compound & space group & theory & remark & mixing energy relative to Ti2V3Mo2 and Hf2V3Mo2 in the R-3m structure [meV per atom] \\
\hline
ordered Hf0.5Ti1.5V3Mo2 & Cm, #8 & DFT-HSE06 & doubtful: the reference from which the result counts may be unsound & 5.243 \\